When the P adatom on the (0001) surface of ruthenium (Ru) (P63/mmc, #194) (unreconstructed vicinal (01-19) surface with alternating A and B steps, mean terrace width 10.5 Å, P in an fcc site at the close-packed B step (triangular microfacet), bound to 2 step-edge and 1 terrace Ru atoms, one P per 8.1 Å of step length) is calculated with DFT-PBEsol, the vertical position with respect to the bulk-terminated step edge (positive upward) is 1.68 angstrom, the lateral distance from the unrelaxed step edge (positive towards the lower terrace) is -0.77 angstrom and the minimum P-Ru distance is 2.32 angstrom.